DFT results

## Sc2Zn2Sn(100) (P4/mbm, tetragonal), 10.2 Å film
GGA-PBEsol results
work function φ: 3.56 eV

## Ni5PdGe3 (Amm2, orthorhombic)
optB86b-vdW results
DOS within ~0.4 eV of E_F: 0.423 states/eV per atom

## Ti6CrIr5 (Cmmm, orthorhombic)
HSE results
volume: 14.5 Å³ per atom

## Cd2Zn2S3Se (P2), neutral Zn vacancy (next to 4 S), 32-atom cell, from the pure elements
PET-OMat-S (machine-learned potential) results
energy of formation: 3.87 eV

## YRu4P12 (Im-3)
r2SCAN+SOC results
DOS within ~0.4 eV of E_F: 0.189 states/eV per atom

## TaMo3Se6Te2 (Cm, monoclinic), neutral Te-site vacancy (next to 1 Mo and 2 Ta), 24-atom cell, from the pure elements
mBEEF results
remark: doubtful: it includes the strain energy of another functional's geometry
energy of formation: 1.74 eV

## CrRh2 (P6_3/mmc, hexagonal)
r2SCAN+rVV10 results
formation energy: -0.02 eV/atom

## BaZnO2(010) (Pna2_1, orthorhombic), 11.0 Å film
r2SCAN+D3(BJ) results
surface energy: 0.70 J/m2

## SnGeSSe (P21/m), sheet, 2 layers
r2SCAN+rVV10 results
conduction band minimum below the vacuum level: 3.85 eV

## FePd2Ni6 (C2/m, monoclinic)
HSE03 results
total magnetic moment per atom: 1.01 μB per atom

## Sc5Co2Au (Fmmm, orthorhombic), Li-on-Au substitution, 1 in 4
GGA-PBEsol results
substitution energy E_sub: 2.48 eV

## Ti2Sn2SSe7 (Cm, monoclinic)
r2SCAN-L results
remark: doubtful: it includes the strain energy of another functional's geometry
formation energy: -0.78 eV/atom